Simulation summary

FeCrB2 (Amm2, orthorhombic) by DFT (r2SCAN) → density 6.54 g/cm3, decomposition energy (negative if stable) -3 meV per atom, cohesive energy 5.48 eV atom⁻¹, density of states at the Fermi energy 0.33 per eV per atom
CuBS2 (I-42d, tetragonal) by DFT (r2SCAN) → net magnetic moment μ 0.00 μB per atom
BaSnI4 (C2/m) by r²SCAN+rVV10 → V/N 45.6 Å³ per atom
Al3BPN3(11-21) slab (P3m1, trigonal) by DFT (r2SCAN) → surface formation energy 2.33 J/m²
MoIrPd (P2/m) by DFT (r2SCAN) → density 14.76 g/cm3, decomposition energy (negative if stable) 29 meV per atom, cohesive energy 5.84 eV atom⁻¹, density of states at the Fermi energy 0.75 per eV per atom
CdCu2I4 (I-42m, tetragonal) by HSE06+D3 → formation energy from the elements -0.43 eV atom⁻¹
Sr2SCl2 (P-3m1, trigonal) by r²SCAN+rVV10 → net magnetic moment μ 0.00 μB per atom
PtMgBa (P4/nmm, tetragonal) by r²SCAN+rVV10 → density 7.46 g/cm3, decomposition energy (negative if stable) -33 meV per atom, cohesive energy 4.11 eV atom⁻¹, density of states at the Fermi energy 0.27 per eV per atom